Calculated properties

We ran PET-OMat-S (machine-learned potential) on Pb3SnS4 (No. 15) and found that its energy of formation is -0.52 eV/atom.
We ran PBEsol on Cr2ZrS4 (No. 12) (spins alternating (010) planes) and found that its volume is 16.6 Å³/atom.
We ran r²SCAN on CaPb2Te3 (No. 71) (+1% uniaxial strain along [010]) and found that its longest distance from Ca to its first shell of neighbours is 3.279 Å and its mean transverse strain is -0.083 %.
When La2NiTiO6 (R-3) is calculated with r²SCAN (remark: not the ground state), the energy of formation is -3.20 eV/atom.
When Cd3Hg2Te5 (No. 44) is calculated with Stillinger-Weber (force field), the lowest optical phonon at the zone centre (negative if imaginary) is 37.83 cm⁻¹.
We ran MACE-MPA-0 (machine-learned potential) on Ca2In6Cd (No. 164) and found that its volume is 27.5 Å³/atom.
We ran LDA on Ni2AgPb (No. 123) (remark: doubtful: it includes the strain energy of another functional's geometry) and found that its energy of formation is 0.19 eV/atom.
When CuRhF6 (No. 163) is calculated with r²SCAN (remark: doubtful: the gap is so narrow that the bands may be inverted), the hole mass (harmonic mean over directions) is 0.771 m_e.
We ran PBEsol on ZnGeTe2 (P4/mmm) and found that its energy of formation is -0.13 eV/atom.
We ran HSE06 on NaGaTe2 (No. 66) and found that its theoretical band gap is 1.14 eV.
When Ca2Ni6Cu3Ag (No. 44) (-0.75% uniaxial strain along [001]) is calculated with r²SCAN, the density of states within about 0.4 eV of the Fermi level is 0.930 states/eV per atom, the energy relative to the unstrained cell is 0.375 meV/atom and the uniaxial stress, positive in tension is -1.095 GPa.
We ran PBEsol+DMFT on La2Co2Pb (No. 166) and found that its largest lasting moment of a d shell in the paramagnet is 0.164 μB, its largest instantaneous moment of a d shell is 1.422 μB and its mass enhancement of the quasiparticles is 1.145.
We ran SevenNet-l3i5+D3(BJ) (machine-learned potential) on Mg4ZnSeTe4 (Cm) and found that its volume is 30.5 Å³/atom.
We ran PET-OMat-S (machine-learned potential) on chalcopyrite ZnSnAs2 (I-42d) (+0.75% biaxial strain in the (001) plane) and found that its energy relative to the unstrained cell is 0.664 meV/atom and its mean in-plane stress, positive in tension is 0.529 GPa.
We ran PBEsol+DMFT on PbSrCrSnO6 (No. 216) and found that its largest lasting moment of a d shell in the paramagnet is 1.967 μB and its largest instantaneous moment of a d shell is 2.305 μB.
We ran PET-OMat-S (machine-learned potential) on AgSnBi (No. 70) and found that its energy of formation is 0.05 eV/atom.